Within rev-vdW-DF2, PH3 adsorbed on the (10-11) facet of Ni2Al3 with Al as the terminating layer (remark: this method missed its lab check on binding energies) is found to have a harmonic free energy of adsorption at 10 Pa and 200 °C of 0.37 eV, a harmonic free energy of adsorption at 10 Pa and 300 °C of 0.59 eV and a harmonic free energy of adsorption at 10 Pa and 400 °C of 0.80 eV.